Calculated properties

Task: estimate the r²SCAN result for Sr2PtZn2 (C2/m).
Answer: hyperbolic window width 0.00 eV and average interband contribution to Im(ε) in the 800–2500 nm range 34

Task: estimate the r²SCAN result for tetragonal Ni9GeAs2 (P4/mmm, #123).
Answer: hyperbolic window width 0.00 eV and average interband contribution to Im(ε) in the 800–2500 nm range 42

Q: What does r²SCAN give for rhombohedral AgAu8Ga6 (R-3, #148)?
A: The hyperbolic window width is 0.00 eV and the average interband contribution to Im(ε) in the 800–2500 nm range is 47.

Q: What does r²SCAN give for monoclinic Ca3Pd7Si4 (C2/m, #12)?
A: The hyperbolic window width is 0.00 eV and the average interband contribution to Im(ε) in the 800–2500 nm range is 42.

Task: estimate the r²SCAN result for monoclinic YCuC (C2/m, #12).
Answer: hyperbolic window width 0.00 eV and average interband contribution to Im(ε) in the 800–2500 nm range 24

Task: estimate the r²SCAN result for tetragonal FePt2Be (P4/mmm, #123).
Answer: hyperbolic window width 0.00 eV and average interband contribution to Im(ε) in the 800–2500 nm range 18

Task: estimate the r²SCAN result for LaRhIn5 (P4/mmm).
Answer: hyperbolic window width 0.00 eV and average interband contribution to Im(ε) in the 800–2500 nm range 31

Task: estimate the r²SCAN result for monoclinic LaRhZn (C2/m, #12).
Answer: hyperbolic window width 0.00 eV and average interband contribution to Im(ε) in the 800–2500 nm range 29

Q: What does r²SCAN give for tetragonal KZnIn6 (P4/mmm, #123)?
A: The hyperbolic window width is 0.00 eV and the average interband contribution to Im(ε) in the 800–2500 nm range is 56.

Task: estimate the r²SCAN result for monoclinic Ca3MgRh (C2/m, #12).
Answer: hyperbolic window width 0.00 eV and average interband contribution to Im(ε) in the 800–2500 nm range 29

Task: estimate the r²SCAN result for Sr2InGa2 (P4/mbm).
Answer: hyperbolic window width 0.19 eV and average interband contribution to Im(ε) in the 800–2500 nm range 25

Task: estimate the r²SCAN result for tetragonal Sc4ZrAl5 (P4/mmm, #123).
Answer: hyperbolic window width 0.00 eV and average interband contribution to Im(ε) in the 800–2500 nm range 25